DFT results

IrSr4O6 in R-3c, no. 167 by HSE06 with independent particles, at long wavelengths -> static-limit birefringence Δn(0) at the HSE06 independent-particle level 0.122, long-wavelength refractive index (HSE06-IPA) 2.08